Simulation summary

Calculations on IrSi (P4/nmm, No. 129) with HSEsol+SOC yield an electronic density of states near the Fermi level (within about 0.2 eV) of 0.481 states/eV per atom and a mean Fermi velocity ⟨v_F⟩ of 5.728 10⁵ m/s.